First-principles data

Q: What does r2SCAN+rVV10 give for a Si atom (in C3H9Si; bonded to 3 C, and to O of the surface) of the adsorbed product of the step O-H* + SiMe3(NMe2) → O-SiMe3* + HNMe2 on amorphous Al₂O₃ surface at a coverage of 7.2 OH per nm² (coverage 0.90 × 10¹⁴ cm⁻²) (remark: one small patch, and a learned potential made the glass; the surface is metastable, as it has a lower form; the product may have lower forms)?
A: The min. Si-C bond distance is 1.87 angstrom, the distance from Si to its farthest bonded C neighbor is 1.88 angstrom, the Si(adsorbate)-O(surface) bond distance is 1.62 angstrom and the vertical distance above the highest heavy atom of the adsorbate-free surface is 0.9 angstrom.

Q: What does r2SCAN+rVV10 give for a Si atom (in C3H9Si; bonded to 3 C, and to O of the surface) of the adsorbed product of the step SiMe3(NMe2) → SiMe3* + NMe2* on unfunctionalized (10-10) face of ZnO in the wurtzite structure (coverage 0.75 × 10¹⁴ cm⁻²) (remark: the product may have lower forms)?
A: The min. Si-C bond distance is 1.87 angstrom, the distance from Si to its farthest bonded C neighbor is 1.89 angstrom, the Si(adsorbate)-O(surface) bond distance is 1.69 angstrom and the vertical distance above the highest heavy atom of the adsorbate-free surface is 1.8 angstrom.